Simulation summary

Crystal; Symmetry; System; Functional; Density of states within about 0.4 eV of the Fermi energy [states/eV per atom]
Nb4As3N; C2; -; DFT-PBE; 0.285
Si3CGe2; P3m1; neutral Ge vacancy (V_{Ge}) (site 1 of 2), 24-site supercell; GFN1-xTB (tight binding); 0.230
PtSeS; P3m1; Sb substituting for S (site 2 of 3), 8.33% Sb; rev-vdW-DF2; 0.246
HfTiN2; P3m1; O substituting for N (site 4 of 6), 5.56% O; DFT-PBEsol; 0.361